* orthorhombic Ba(OH)$_2$·H$_2$O(120) (Pmc2$_1$, no. 26), outermost layer H, subsurface half a plane of O$_2$H$_2$, half a plane of O$_2$H$_2$, O, Ba, H and H, from the bulk band edges: HSE06 electron affinity χ 0.3 eV